Calculated properties

InAl7N8 in Cm, Ca on Al's site, an ordered alloy, on the 2a site with 4 N neighbours at a mean 1.91 Å
functional: DD-RSH-CAM
remark: this method missed its lab check
ε(+1/0) − E$_v$: 0.82 eV
donor ionization energy (+1/0): 4.39 eV

cubic diamond (carbon), (Be$_{\mathrm{C}}$–Va$_{\mathrm{C}}$) defect complex, overall spin moment 0 μB when the defect charge is 0, 1 μB when it is -1
functional: HSE06
acceptor ionization energy (0/-1): 1.97 eV
E$_c$ − ε(0/-1): 3.32 eV